First-principles data

Compound; System; Theory; Remark; Result
In-Zn-O in the amorphous phase (In:Zn at. ratio 1:5); "Zn atom (bonded to 4 O; 4.00 Å from the defect) at an O vacancy (charge +2; the missing O was bonded to 4 Zn; nearest metals Zn at 1.9 Å, Zn at 1.9 Å, Zn at 2.1 Å, Zn at 2.3 Å and Zn at 3.4 Å)"; LAK on r2SCAN geometries; "such values missed their lab check; a learned potential made the glass; includes a lasting rearrangement of the glass"; quadrupole coupling C_Q of ⁶⁷Zn 14.4 MHz
amorphous In-Zn oxide (In:Zn = 1:3); "Zn atom (with a share of the trapped electrons; neighbours O at 2.01, 2.05, 2.06 and 2.29 Å; nearest metal Zn at 2.63 Å; 1.67 Å from the defect) at an O vacancy with one H 2.5 Å away (charge -1; as H on metal; the missing O was bonded to 1 In and 3 Zn; the metals nearest to the vacant site are Zn at 1.5 Å, Zn at 1.7 Å, In at 2.1 Å, Zn at 2.1 Å and Zn at 3.1 Å)"; HSE06 on r2SCAN geometries; "such values missed their lab check; a learned potential made the glass; it may ionize in a larger cell; metals trap two of the electrons, and in HSE06 such forms are almost never as stable as charge +1"; "quadrupole coupling C_Q of ⁶⁷Zn -21.8 MHz; field-gradient asymmetry η 0.56"
amorphous mixed oxide of indium, gallium and zinc in the atomic proportions 1:1:4; Zn atom (bonded to 5 O at 1.95 to 2.32 Å), defect-free, quenched sample 5; LAK on r2SCAN geometries; "such values missed their lab check; a learned potential made the glass"; quadrupole coupling C_Q of ⁶⁷Zn -21.3 MHz
amorphous Ga-Zn oxide (Ga:Zn = 1:1); "Zn atom (bonded to 5 O; 3.78 Å from the defect) at an O vacancy holding two H (charge +2; as one H on metal and a hydroxyl; the missing O was bonded to 2 Ga and 1 Zn; nearest metals Ga at 1.8 Å, Zn at 2.2 Å, Ga at 2.9 Å, Zn at 3.1 Å and Ga at 3.2 Å)"; HSE06 on r2SCAN geometries; "such values missed their lab check; a learned potential made the glass"; quadrupole coupling C_Q of ⁶⁷Zn 18.8 MHz